Q: What does r2SCAN+rVV10 give for the band of the symmetric N-C stretch of CH3 bonded to N (3 modes per cell) at the reacting site after the step Zr-O-H* + Hf(NMe2)4 → Zr-O-Hf(NMe2)3* + HNMe2 (earlier: ZrCl4 binds at O-H and loses Cl as HCl, then H2O replaces the grafted group's Cl with OH, releasing HCl (three times)) on SiO2(101) (α-cristobalite, 4.9 single silanols/nm²) (in-plane cell area of 1.6 nm²) (remark: such values missed their lab check in r2SCAN+rVV10; the product may have lower forms)?
A: The min. harmonic freq. in the band is 937 cm⁻¹ and the ν̃_harm of the band's highest-wavenumber component is 983 cm⁻¹.